Calculated properties

Task: estimate the LDA result for rhombohedral CoNiSi4 [#166].
Answer: average DOS within approximately ±0.4 eV of the Fermi level 0.207 states/eV per atom

Q: What does vdW-DF-cx give for monoclinic Sn3PtSe8 [#12]?
A: The mh* (harmonic average over directions) is 0.240 m0.